Computed values

B2GP-PLYP-D3(BJ)//ωB97X-D3(BJ) predicts that the gas-phase dissociative electron attachment e⁻ + CrCp2 → CrCp + Cp⁻ (remark: not checked against measurements) has a thermochemical threshold energy at 0 K of 2.12 eV.
RPBE//rev-vdW-DF2 gives the reaction Ni(CO)2* → Ni(CO)* + CO* on Ni-terminated δ-Ni2Si(100) (axes b < a < c) an activation barrier from the adsorbed reactant of 0.09 eV.
r²SCAN+rVV10 predicts that the reaction Si-C + H2O → Si-OH + H-C of one molecule with one Si-C bond in amorphous silicon oxycarbide with 9% C and no H (modelled as Si42C10O64) (at one 2.05 Å bond picked for a low transition state, with the attacked Si bonded to 2 O and 2 C, and the leaving C to 4 Si at angles of 100°, 101° and 113° to the bond) (remark: barely checked against measurements; the glass is a bond-switching model; probably about 0.2 eV too low, to judge by coupled cluster on molecules) has a transition-state energy (relative to the free gas and the empty glass) of 0.30 eV and an activation barrier (from the molecule's lowest state beside the bond) of 0.74 eV.
DFT-r2SCAN gives H_i in a-In-Ga-Zn-O (In:Ga:Zn = 2:1:1) (charge -1, with H bonded to Zn at 1.72 Å, Zn at 1.81 Å, In at 2.07 Å, and 2.43 Å from the nearest O) (remark: a learned potential made the glass; this method's wavenumbers just missed their lab check) a highest harmonic wavenumber of H of 1320 cm-1 and a Bader charge of H of -0.46 e.